crystal	space group	system	theory	remark	result
monoclinic HfO2	P21/c	Mg on Hf's site next to a vacancy of O, in its lowest form at each charge	DFT-HSE06	the supercell may bias an open shell's anisotropy; not checked against measurements	min eig(P_ij), elastic dipole tensor, q = -1, E_F − E_VBM = 0 (positive for expansion) -5.2 eV; elastic dipole P_mid (intermediate eigenvalue, positive for outward expansion of the crystal), charge -1, E_F = VBM -4.0 eV; highest principal component of the elastic dipole tensor, P_max (charge state -1, Fermi level at the valence band maximum, positive for expansion of the host) 2.8 eV
amorphous InGaZnO4 of low density (4.75 g/cm³)	-	O atom (bonded to 1 In, 1 Ga and 1 Zn; 3.39 Å from the defect) at interstitial H (charge -1; as a hydroxyl; nearest metals Ga at 2.3 Å, Zn at 2.5 Å, Ga at 2.7 Å, Ga at 2.8 Å and Zn at 3.0 Å)	HSE06 on r²SCAN geometries	such values missed their lab check; a learned potential made the glass; it may ionize in a larger cell; metals trap two of the electrons, and in HSE06 such forms are almost never as stable as charge +1; includes a lasting rearrangement of the glass	nuclear quadrupole coupling constant C_Q of ¹⁷O 5.60 MHz
bare Cu(111)	-	reaction [C4H9S]* + HfCp(NMe2)3 → NMe2* + [C4H9S]Hf(C5H5)(NMe2)2 (HfCp(NMe2)3 = (cyclopentadienyl)tris(dimethylamido)hafnium) at a full inhibitor layer of butanethiol (bound by BuSH → C4H9S* + ½ H2; 6.1 per nm²), less one molecule per cell,, 1.48 nm² cell	rev-vdW-DF2//r²SCAN+rVV10	not checked against measurements; a surface atom is drawn up, over an unknown barrier; an inhibitor lifts off the surface, over an unknown barrier; from a constrained structure, not a true saddle	apparent activation energy relative to the separated reactants 2.64 eV; activation barrier relative to the adsorbed state 3.28 eV
wurtzite CdSe	P63mc	interstitial Ru	DFT-HSE06	-	d_min(Ru–Se), q = +2 2.69 angstrom
gaseous Sn(NEtMe)3	-	name: tris(ethylmethylamido)tin	ωB97M-V without VV10//ωB97X-D3(BJ)	-	μ 0.76 D
fourth intermediate in the aqueous cleavage of the Si-O bond of SiF3-OSiH3 (a cluster model of SiO2) by water (helped by NH3)	-	3 further explicit waters, etchant at 1 mol/L, associative path; at this point: adduct	ωB97M-V/SMD//B3LYP-D4	-	Wiberg bond order (WBO) of the silicon–oxygen bond to the leaving group 0.31; IAO charge on the central Si atom 1.94 e; charge of the departing O atom in the intrinsic atomic orbital basis -0.84 e
CH4 on the hydroxylated (111) surface of cubic bixbyite Y2O3, 3.1 bridging OH nm⁻²	-	coverage 0.52 per nm², intact	r²SCAN+rVV10	not checked against measurements	energy of adsorption, negative when adsorption is favorable -0.31 eV
(100)-oriented Si substrate (2×1, every dimer atom bonded to one Cl) relative to an amorphous SiO2 substrate (4.1 OH/nm²)	-	initial uptake of HfCl4 with no inhibitor, precursor at 10 Pa	transition-state theory on optB88-vdW//r²SCAN+rVV10 (no better than guessing on published processes)	r2SCAN+rVV10 missed its lab check on sticking probabilities; first steps on ideal surfaces, not a film's selectivity; one patch of a glass that a learned potential made; the limits are for a further step that takes 1 s or no time; the slab has a lower form; this approach missed its lab check on selectivity; uptake on Cl-terminated Si is rough	lower bound on log10 of the ratio of the uptake rate on Cl-terminated Si to that on SiO2 at 150 °C -37.4; lower bound on log10 of the ratio of the uptake rate on Cl-terminated Si to that on SiO2 at 250 °C -33.4; lower bound on log10 of the ratio of the uptake rate on Cl-terminated Si to that on SiO2 at 350 °C -30.5; upper limit at 150 °C of log10(uptake rate on Cl-terminated Si / uptake rate on SiO2) -27.4; upper limit at 250 °C of log10(uptake rate on Cl-terminated Si / uptake rate on SiO2) -23.1; upper limit at 350 °C of log10(uptake rate on Cl-terminated Si / uptake rate on SiO2) -20.1